Simulation summary

| Formula | System | Method | Remark | Initial-state In 1s core-level binding energy shift relative to the In average in the defect-free film [eV] | In 1s binding energy shift in the initial-state approximation, relative to the same atom without the defect [eV] |
|---|---|---|---|---|---|
| amorphous In-Ga-Zn-O (In:Ga:Zn = 3:1:1) | In atom (with a share of the trapped electrons; neighbours O at 2.15, 2.20, 2.24, 2.27 and 2.44 Å; nearest metal In at 2.93 Å; 1.95 Å from the defect) at an O vacancy (charge 0; the missing O was bonded to 3 In and 1 Zn; nearest metals In at 2.0 Å, In at 2.1 Å, Zn at 2.5 Å, In at 2.7 Å and Zn at 2.9 Å) | DFT (r2SCAN) | not checked against measurements; a learned potential made the glass; it may ionize in a larger cell; with the core hole its sign may differ | 0.18 | 0.27 |
| amorphous indium-zinc oxide (1:5 In:Zn) | In atom (bonded to 6 O; 3.77 Å from the defect) at interstitial H (charge -1; as H on metal; nearest metals Zn at 1.7 Å, Zn at 1.7 Å, Zn at 1.7 Å, Zn at 3.3 Å and Zn at 3.4 Å) | DFT (r2SCAN) | not checked against measurements; a learned potential made the glass; usually not the lowest form at this charge; without the cell's charged background, about 0.2 eV higher per unit of positive charge; with the core hole its sign may differ | -0.15 | -0.21 |
| amorphous In2O3 (a-In2O3) | In atom (bonded to 6 O; 2.71 Å from the defect) at interstitial H (charge -1; as a hydroxyl; nearest metals In at 2.6 Å, In at 2.7 Å, In at 2.7 Å, In at 2.7 Å and In at 2.9 Å) | DFT (r2SCAN) | not checked against measurements; a learned potential made the glass; it may ionize in a larger cell; metals trap two of the electrons, and in HSE06 such forms are almost never as stable as charge +1; without the cell's charged background, about 0.2 eV higher per unit of positive charge; with the core hole its sign may differ | 0.21 | 0.14 |
| amorphous In-Ga-Zn-O (In:Ga:Zn = 2:1:3) | In atom (neighbours O at 2.03, 2.05, 2.07 and 2.12 Å; nearest metal In at 3.11 Å; 2.44 Å from the defect) at an O vacancy (charge +2; the missing O was bonded to 2 In and 1 Zn; nearest metals Zn at 2.1 Å, In at 2.4 Å, In at 2.8 Å, Zn at 3.1 Å and Zn at 3.1 Å) | DFT (r2SCAN) | not checked against measurements; a learned potential made the glass; includes a lasting rearrangement of the glass; without the cell's charged background, about 0.2 eV higher per unit of positive charge; with the core hole its sign may differ | 0.42 | 0.60 |
| amorphous indium-zinc oxide (1:3 In:Zn) | In atom (neighbours O at 2.08, 2.15, 2.24 and 2.31 Å; H at 1.76 Å; nearest metal Zn at 2.95 Å; 1.76 Å from the defect) at interstitial H (charge -1; as H on metal; nearest metals In at 1.8 Å, Zn at 2.5 Å, Zn at 2.6 Å, Zn at 2.7 Å and Zn at 3.2 Å) | DFT (r2SCAN) | not checked against measurements; a learned potential made the glass; usually not the lowest form at this charge; without the cell's charged background, about 0.2 eV higher per unit of positive charge; with the core hole its sign may differ | -0.14 | -0.30 |
| amorphous indium-gallium oxide (1:1 In:Ga) | In atom (bonded to 6 O; 3.56 Å from the defect) at interstitial H (charge -1; as a hydroxyl; nearest metals Ga at 2.3 Å, Ga at 2.5 Å, In at 2.5 Å, In at 3.2 Å and In at 3.2 Å) | DFT (r2SCAN) | not checked against measurements; a learned potential made the glass; metals trap two of the electrons, and in HSE06 such forms are almost never as stable as charge +1; includes a lasting rearrangement of the glass; without the cell's charged background, about 0.2 eV higher per unit of positive charge; with the core hole its sign may differ | -0.02 | 0.16 |
| amorphous In-Ga-Zn-O (In:Ga:Zn = 10:1:1) | In atom (bonded to 6 O; to 5 O without the defect; 2.84 Å from the defect) at two interstitial H from a split H2 (charge 0; as one H on metal and a hydroxyl; the metals nearest to either H are In at 1.9 Å, In at 2.0 Å, In at 2.5 Å, In at 2.6 Å and In at 2.7 Å) | DFT (r2SCAN) | not checked against measurements; a learned potential made the glass; with the core hole its sign may differ | -0.14 | 0.26 |
| amorphous indium-zinc oxide (1:2 In:Zn) | In atom (bonded to 6 O; 2.59 Å from the defect) at an O vacancy holding two H (charge +2; as one H on metal and a hydroxyl; the missing O was bonded to 2 In and 2 Zn; nearest metals Zn at 1.9 Å, In at 2.4 Å, Zn at 2.7 Å, In at 2.7 Å and Zn at 3.1 Å) | DFT (r2SCAN) | not checked against measurements; a learned potential made the glass; without the cell's charged background, about 0.2 eV higher per unit of positive charge; with the core hole its sign may differ | 0.08 | 0.21 |
| amorphous indium-zinc oxide (2:1 In:Zn) | In atom (bonded to 5 O; to 6 O without the defect; 2.57 Å from the defect) at an O vacancy with one H 2.5 Å away (charge -1; as H on metal; the missing O was bonded to 4 In; the metals nearest to the vacant site are In at 1.6 Å, In at 1.9 Å, In at 2.4 Å, In at 2.6 Å and Zn at 3.6 Å) | DFT (r2SCAN) | not checked against measurements; a learned potential made the glass; it may ionize in a larger cell; metals trap two of the electrons, and in HSE06 such forms are almost never as stable as charge +1; without the cell's charged background, about 0.2 eV higher per unit of positive charge; with the core hole its sign may differ | 0.20 | 0.39 |
| amorphous In-Ga-Zn-O (In:Ga:Zn = 4:1:1) | In atom (bonded to 5 O; to 6 O without the defect; 2.52 Å from the defect) at an O vacancy (charge +2; the missing O was bonded to 2 In and 1 Ga; nearest metals In at 2.5 Å, Ga at 2.6 Å, In at 2.6 Å, In at 3.2 Å and In at 3.5 Å) | DFT (r2SCAN) | not checked against measurements; a learned potential made the glass; without the cell's charged background, about 0.2 eV higher per unit of positive charge; with the core hole its sign may differ | 0.30 | 0.45 |
| amorphous In-Ga oxide (In:Ga = 1:2) | In atom (bonded to 5 O; 2.93 Å from the defect) at an O vacancy with one H 4.3 Å away (charge +1; as H on metal; the missing O was bonded to 1 In and 2 Ga; the metals nearest to the vacant site are Ga at 1.9 Å, In at 2.0 Å, Ga at 2.3 Å, In at 2.9 Å and Ga at 3.5 Å) | DFT (r2SCAN) | not checked against measurements; a learned potential made the glass; without the cell's charged background, about 0.2 eV higher per unit of positive charge; with the core hole its sign may differ | 0.47 | 0.32 |
| amorphous indium-zinc oxide (5:1 In:Zn) | In atom (bonded to 6 O; 3.40 Å from the defect) at interstitial H (charge -1; as H on metal; nearest metals In at 1.9 Å, In at 2.0 Å, In at 2.8 Å, Zn at 3.0 Å and In at 3.2 Å) | DFT (r2SCAN) | not checked against measurements; a learned potential made the glass; usually not the lowest form at this charge; includes a lasting rearrangement of the glass; without the cell's charged background, about 0.2 eV higher per unit of positive charge; with the core hole its sign may differ | -0.42 | -0.04 |
| amorphous In-Ga-Zn-O (In:Ga:Zn = 3:1:2) | In atom (with a share of the trapped electrons; neighbours O at 2.23, 2.34, 2.36 and 2.60 Å; nearest metal In at 3.09 Å; 1.5 Å from the defect) at an O vacancy with one H 4.4 Å away (charge -1; as H on metal; the missing O was bonded to 3 In; the metals nearest to the vacant site are In at 1.5 Å, In at 2.2 Å, Ga at 2.5 Å, In at 2.7 Å and In at 3.5 Å) | DFT (r2SCAN) | not checked against measurements; a learned potential made the glass; it may ionize in a larger cell; metals trap two of the electrons, and in HSE06 such forms are almost never as stable as charge +1; includes a lasting rearrangement of the glass; without the cell's charged background, about 0.2 eV higher per unit of positive charge; with the core hole its sign may differ | 0.53 | 0.61 |
| amorphous In-Ga-Zn-O (In:Ga:Zn = 1:4:1) | In atom (bonded to 6 O; 3.79 Å from the defect) at an O vacancy holding one H (charge +1; as H on metal; the missing O was bonded to 2 Ga; nearest metals Ga at 1.8 Å, Ga at 2.4 Å, Zn at 2.7 Å, Ga at 2.9 Å and Zn at 3.0 Å) | DFT (r2SCAN) | not checked against measurements; a learned potential made the glass; without the cell's charged background, about 0.2 eV higher per unit of positive charge; with the core hole its sign may differ | -0.30 | 0.01 |
| amorphous In-Ga-Zn-O (In:Ga:Zn = 3:2:1) | In atom (bonded to 6 O; 3.85 Å from the defect) at an O vacancy (charge 0; the missing O was bonded to 1 Ga and 3 Zn; nearest metals Zn at 1.6 Å, Ga at 1.7 Å, Zn at 2.3 Å, Zn at 2.5 Å and In at 3.2 Å) | DFT (r2SCAN) | not checked against measurements; a learned potential made the glass; with the core hole its sign may differ | 0.14 | 0.12 |
| InGaZnO4 (amorphous, quench rate = 3 K/ps) | In atom (bonded to 5 O; 3.73 Å from the defect) at an O vacancy holding two H (charge 0; as two H on metals; the missing O was bonded to 2 In and 2 Zn; nearest metals In at 2.0 Å, Zn at 2.0 Å, Zn at 2.2 Å, In at 2.7 Å and Ga at 3.3 Å) | DFT (r2SCAN) | not checked against measurements; a learned potential made the glass; with the core hole its sign may differ | -0.03 | 0.18 |
| amorphous In-Ga-Zn-O (In:Ga:Zn = 1:2:1) | In atom (bonded to 4 O; to 5 O without the defect; 2.91 Å from the defect) at an O vacancy holding one H (charge +1; as H on metal; the missing O was bonded to 1 In, 1 Ga and 1 Zn; nearest metals Zn at 2.0 Å, Ga at 2.0 Å, In at 2.9 Å, Ga at 3.1 Å and Ga at 3.2 Å) | DFT (r2SCAN) | not checked against measurements; a learned potential made the glass; without the cell's charged background, about 0.2 eV higher per unit of positive charge; with the core hole its sign may differ | 1.00 | 0.35 |